Calculated properties

At the r2SCAN level, Ca2Ag(100) in I4/mmm (3.7 Å film) shows a mean distance to the nearest neighbour of 3.016 Å, a distance between the film's outermost nuclei of 1.758 Å and a shortest distance between two atoms of 3.016 Å.
At the r2SCAN level, Y8FeGa2(110) in C2/m (4.8 Å film) shows a mean distance to the nearest neighbour of 2.744 Å, a distance between the film's outermost nuclei of 4.124 Å and a shortest distance between two atoms of 2.531 Å.
At the PBEsol level, CaAg4ZnGa2(10-10) in R-3m (3.9 Å film) shows a mean distance to the nearest neighbour of 2.638 Å, a distance between the film's outermost nuclei of 3.527 Å and a shortest distance between two atoms of 2.503 Å.
At the rev-vdW-DF2 level, Sb2TeSe4 in C2/m (remark: doubtful) shows a mean distance to the nearest neighbour of 2.724 Å, a lattice constant a of 13.49 Å, a lattice constant b of 3.960 Å, a lattice constant c of 8.523 Å and a mean distance from Se to its 2 nearest neighbours of 2.738 Å.